rutile O2Sn (P42/mnm), molybdenum dopant on a tin site (MoSn)
functional: HSE06 hybrid DFT
zero-phonon energy for electron capture at a centre of charge +2: 1.70 eV
relaxation energy E_rel (electron capture, initial charge +2): 0.82 eV
⟨ħω⟩ (e⁻ capture, initial q = +2): 81 meV
lower bound on the electron–phonon coupling strength (Huang–Rhys S) for electron capture at defect charge +2: 10.1
classical NMP barrier (e⁻ capture, initial charge state +2): 0.24 eV
PL band maximum ħω_max for radiative capture of a CBM electron in charge state +2: 0.88 eV

clean Si(111)-2×2 with adatoms, band of the antisymmetric B-H stretch of BH3 bonded to Si (2 modes per cell) at the reacting site after the step B2H6(g) → BH3* + BH3(g) (at an adatom and the nearest rest atom (bare Si and bare Si)), in-plane cell area of 1.5 nm²
functional: rev-vdW-DF2
remark: the product may have lower forms
average length of the stretching bonds: 1.224 Å

tetragonal Pt2Si (I4/mmm), C substituting for Si in an off-center position
functional: RPBE
remark: not checked against measurements
relative formation energy of C (most stable site = 0) under extreme Pt-rich conditions, at which a native defect forms at no energy cost: 0.00 eV
relative formation energy of C (most stable site = 0) under extreme Si-rich conditions, at which a native defect forms at no energy cost: 2.71 eV
formation energy above that of the most favorable C site, for chemical potentials at the middle of their allowed range: 0.63 eV

Ge (Fd-3m) with Al on 1.85% of the Ge sites (8.1×10²⁰ cm⁻³), periodic array of neutral dopants, at the undoped r2SCAN lattice, no spin-orbit coupling, conduction band edge taken at L
functional: TASK on r²SCAN geometries
remark: not checked against measurements
Ω_cell × rms hole–dopant matrix element Mkk′ for k and k′ 0.64 Å⁻¹ apart at 0.47 eV from the band edge: 19 eV Å³

2H-MoS2:V (P63/mmc, 12.5% Mo-site substitution, [V] = 2.3×10²¹ cm⁻³), neutral dopants periodically arranged in the layered bulk, cell fixed to the undoped r2SCAN+rVV10 one, spin-orbit interaction omitted
functional: r²SCAN on r²SCAN+rVV10 geometries
remark: not checked against measurements
Fermi level depth below the valence band maximum (undoped host, rigid-band approximation, same hole concentration): 0.709 eV
rigid-band DOS at EF of the host at the same p-type carrier concentration: 8.5e+21 per eV per cm³

Kr + Xe system (two neutral atoms in free space), energetically lowest electronic state obtained
functional: scalar-relativistic r²SCAN
HOMO energy at 3.5 Å: -8.29 eV
HOMO energy at 3.75 Å: -8.44 eV

otherwise H-covered 4H-SiC(000-1) with bilayer steps, reaction SiH4(g) → SiH3* + H* (dissociative adsorption; SiH3 goes to the C atom and H to the Si atom) at an atom of a step's edge and a top atom bonded to it (bare Si and bare C), 2.62 nm² cell
functional: ωB97M-V//r²SCAN+rVV10
remark: not checked against measurements
adsorption energy prior to reaction, negative for binding: -0.40 eV
ΔE_rxn from the separated reactants to the product: -3.26 eV

M-phase (P21/c) HfO2 (010) film with 6 layers of metal ions and vacuum on both sides, H2O uptake: 4 per 26 Å² per face
functional: HSE06 on r²SCAN+rVV10 geometries
remark: this method missed its lab check; some molecules are loosely bound and turn easily; sensitive to the arrangement of H; the k-mesh can miss a band edge
mean bulk-based ionization potential (IP) of the top and bottom surfaces: 6.37 eV

N on O's site in amorphous In-Ga-Zn oxide (In:Ga:Zn = 5:1:6), at an O site originally bonded to Zn at 2.02 Å, In at 2.14 Å, Zn at 2.24 Å, In at 2.36 Å
functional: DD-PBE0
remark: a learned potential made the glass; not checked against measurements, and a related check on crystals missed; one site in one model
E_CBM - E(+/-): 0.57 eV
E(+/-) - E_VBM: 2.39 eV

Ti impurity at the bcc-Mo Σ13(510)[001] STGB, X_Mo substitutional at the GB, distance to GB plane 2.2 Å, one X atom per 0.76 nm²
functional: r2SCAN meta-GGA
remark: this method missed its lab check
ΔE_seg (bulk Mo substitutional reference, negative = exothermic segregation): 0.14 eV

the gas-phase reaction La(NMe2)3 + H2O → La(NMe2)2(OH) + HNMe2
functional: ωB97M-V
size of the imaginary frequency along the reaction coordinate at the transition state: 284 cm-1
internuclear distance of the partially broken O-H bond in the activated complex: 1.080 Å
internuclear distance of the partially broken La-N bond in the activated complex: 2.452 Å
N···H separation in the TS structure for the nascent bond: 1.528 Å
La···O separation in the TS structure for the nascent bond: 2.548 Å

AlN(10-10), with one NH2 on each top Al and one H on each top N, Cl atom (in AlClH2N; bonded to Al; accepting 2 H bonds from N) of the adsorbed product of the step N-AlMeCl* + NH3 → N-AlCl(NH2)* + CH4 (earlier: AlMe2Cl monomer binds at N-H and loses Me as CH4), coverage 1.08 per nm²
functional: HSE06 ΔSCF on r²SCAN+rVV10 geometries
remark: not checked against measurements; the product may have lower forms
core-level Cl 2p3/2 binding-energy shift (relative to Cl bonded to Al in gaseous AlMe2Cl): -1.99 eV

wurtzite AlN co-doped with Mg on 4.17% of cation sites and O on 4.17% of anion sites, stress-free, single Al46Mg2N46O2 special quasirandom structure, collective polarization reversal through the hexagonal-BN-like intermediate
functional: r2SCAN meta-GGA
spontaneous polarisation along c, taken as half the switched charge: 131.4 μC cm⁻²

cubic NTi (Fm-3m), chlorine interstitial (Cl_i), Cl at its most stable position, relative to Cl2 gas
functional: RPBE on rescaled r²SCAN geometries
remark: not checked against measurements; the small cell strains the interstitial, raising its energy
E_sol (no ZPE): 8.20 eV
solution energy with zero-point vibrational energy (ZPVE) evaluated at the r2SCAN level: 8.25 eV

zincblende AlAs (F-43m), antimony dopant on an aluminum site (SbAl), charge state +2, free-carrier scattering neglected
functional: HSE06 (partly with r²SCAN force constants) + T-matrix and Boltzmann transport
remark: the same calculation in r2SCAN missed its lab check on dopants that give free carriers; the defect's scattering is probably a little low; from a small supercell, whose images affect the defect strongly
κL at 300 K with 1 × 10¹⁷ defects/cm³: 99.7 W/mK
phonon thermal conductivity at 300 K and a defect density of 1 × 10¹⁸ cm⁻³: 96.6 W/mK
phonon contribution to the thermal conductivity at 300 K with 1 × 10¹⁹ defects per cm³: 76.8 W/mK
κ_latt(300 K) at a defect concentration of 1×10²⁰ cm⁻³: 36.0 W/mK
lattice part of the thermal conductivity at 300 K with 1 × 10²¹ defects per cm³: 12.7 W/mK

the reaction CH2NC* + O* → CHNC* + OH* on Co(0001)
functional: optB88-vdW//rev-vdW-DF2
remark: not checked against measurements
ΔE of reaction with adsorbates at infinite separation: 0.40 eV

(010)-oriented α-phase MoO3 (initially adsorbate-free) with 2 F substituted per O removed, at 1.5 O removed per nm², reaction O(surface) + 2 HF(g) → 2 F(surface) + H2O(g), surface area of 1.29 nm² per cell
functional: RPA@PBEsol//r²SCAN+rVV10
remark: not checked against measurements; the slab may be too thin
mean differential reaction energy over the range from zero to this coverage: 0.17 eV

orthorhombic Al3Pt5 (Pbam), structure optimized with r2SCAN, axes chosen so that b > a > c
functional: LAK + Boltzmann transport with a constant mean free path
remark: the same calculation in r2SCAN missed its lab check
ordinary Hall coefficient for B ∥ a and ωcτ ≪ 1 at 295 K (RH < 0 for electrons): -8.49 ×10⁻¹⁰ m³/C
ordinary RH at 295 K (H ∥ b, low-field limit, negative if electron-like): -4.91 ×10⁻¹⁰ m³/C
low-field ordinary Hall coefficient RH at 295 K for B ∥ c: -3.39 ×10⁻¹⁰ m³/C
295 K ordinary Hall coeff. (low field, avg. over directions, − for electrons, + for holes): -5.60 ×10⁻¹⁰ m³/C

amorphous InGaZnO4 bearing 6.9 OH groups per square nanometer, surface O atom (bonded to H and Ga, and to Zr of the adsorbate; 0.7 Å below the adsorbate-free surface's top heavy atom) beside intact adsorbed ZrCl4, θ = 0.86 nm⁻²
functional: PBEsol ΔSCF on r²SCAN+rVV10 geometries
remark: its lab check passed, but had no case like this; one small patch, and a learned potential made the glass; the surface is metastable, as it has a lower form; a bond of the surface opens
binding energy Eb of the oxygen 1s level with respect to the vacuum level of the surface without adsorbates (calibrated to one measured line): 536.70 eV
O 1s chemical shift referenced to the substrate's own O 1s line: 2.05 eV

orthorhombic Au4KSn6 (Fddd), r²SCAN geometry, a < b < c setting
functional: DFT (PBEsol)
G/A (ballistic) across (111): 0.320 ×10¹⁵ S/m²

tetragonal (P42/nmc) ZrO2:Be with Be at a cation-site fraction of 6.25% and compensating V_O at an O-site fraction of 3.12%, σ = 0, single SQS configuration, Zr30Be2O62
functional: HSE06 hybrid DFT
remark: not checked against measurements; the tetragonal cell is distorted, and is tetragonal only on average
smallest of the three pseudocubic lattice parameters: 5.068 Å
bpc (apc ≤ bpc ≤ cpc): 5.095 Å
largest of the three pseudocubic cell lengths: 5.186 Å

Ru(C2H5)(CO)* on Ru(10-15)
functional: optB88-vdW//rev-vdW-DF2
remark: the same calculation in rev-vdW-DF2 missed its lab check
formation energy referenced to solid Ru and gas-phase CH4, H2O and H2: 1.65 eV

amorphous oxide with a metal composition of In:Ga:Zn = 10:1:1, In atom (bonded to 6 O at 2.14 to 2.36 Å), melt-quench model no. 3, without defects
functional: HSE06 on r²SCAN geometries
remark: such values missed their lab check, which had only other elements; a learned potential made the glass
C_Q (e²qQ/h) of ¹¹⁵In: -164 MHz

In2O3(111) (bixbyite, clean surface), surface O atom (bonded to 3 In, and to Hf of the adsorbate; 0.1 Å above the adsorbate-free surface's top heavy atom) beside the adsorbed product of the step HfCl4 → HfCl3* + Cl*, θ = 0.56 nm⁻²
functional: r²SCAN on r²SCAN+rVV10 geometries
remark: the product may have lower forms
atoms-in-molecules (AIM) charge on O in the ground state: -1.29 e
q_Bader(O) with the core hole (hole charge included): -0.82 e